With DFT (r2SCAN), we obtain for the (001) surface of Ti2ZnN (space group Cmcm) (6.2 Å film) a mean NN distance of 2.161 angstrom, a film thickness t from the outermost nuclear positions of 4.355 angstrom and a shortest nearest-neighbor distance of 2.009 angstrom.
Calculations on the (10-11) surface of YAlSi2 (space group P-3m1) (16.9 Å film) with DFT (r2SCAN) yield a mean NN distance of 2.560 angstrom, a film thickness t from the outermost nuclear positions of 16.26 angstrom and a shortest nearest-neighbor distance of 2.357 angstrom.